Computed values

Q: What does r2SCAN give for an O atom (bonded to 1 Ga and 2 Zn; 3.65 Å from the defect) at an O vacancy holding two H (charge +2; as one H on metal and a hydroxyl; the missing O was bonded to 1 In, 1 Ga and 2 Zn; nearest metals Ga at 1.9 Å, Zn at 2.0 Å, In at 2.6 Å, Ga at 3.3 Å and Zn at 3.5 Å) in amorphous phase of In-Ga-Zn-O with 1:1:4 cation stoichiometry (remark: not checked against measurements; a learned potential made the glass; the structure isn't a minimum in HSE06; without the cell's charged background, about 0.2 eV higher per unit of positive charge; with the core hole its sign may differ)?
A: The O 1s BE shift (initial state only) vs. mean O BE of the defect-free film is -0.19 eV and the change in the atom's initial-state O 1s binding energy on introducing the defect is 0.13 eV.

Task: estimate the rev-vdW-DF2 result for H* on Al-terminated Al3Ta(110) with I preadsorbed at a coverage of 6.5 nm⁻² (1.4 nm² surface supercell) (remark: this method missed its lab check on clean surfaces; the surface itself rearranges; the layer rearranges into a lower form than its reference).
Answer: energy of formation from H2(g) -0.15 eV and adsorption energy relative to that on the clean surface (positive = destabilized) -0.21 eV

Task: estimate the PBEsol ΔSCF on r2SCAN+rVV10 geometries result for a surface O atom (bonded to 2 Zn, and to Si of the adsorbate; 0.5 Å above the adsorbate-free surface's top heavy atom) beside the adsorbed product of the step SiH3* → SiH2* + H* (earlier: SiH3(NiPr2) dissociates at its bond to NiPr2) on pristine (10-10)-oriented slab of wurtzite-phase ZnO (areal coverage of 0.75 per square nanometer) (remark: its lab check passed, but had no case like this; the product may have lower forms).
Answer: O 1s binding energy (referenced to the vacuum level of the adsorbate-free surface, calibrated to one measured line) 536.41 eV and ΔBE(O 1s) vs. the substrate peak 0.79 eV

Q: What does r2SCAN molecular dynamics give for one impact of a neutral 50 eV Ar atom on clean Cu(111) (impact at 55° to the surface normal on a slab at 0 K, incoming line at perpendicular distances of 1.03 and 1.82 Å from two uppermost Cu atoms, depth positive below the highest host atom and negative above) (remark: one trajectory, not a mean)?
A: The total kinetic energy of the slab atoms after 26.1 fs is 0.05 eV, the total kinetic energy of the slab atoms after 30.6 fs is 1.27 eV, the total kinetic energy of the slab atoms after 31.6 fs is 2.36 eV, the total kinetic energy of the slab atoms after 45.8 fs is 8.72 eV, the total kinetic energy of the slab atoms after 66 fs is 8.91 eV and the total kinetic energy of the slab atoms after 80.8 fs is 6.40 eV.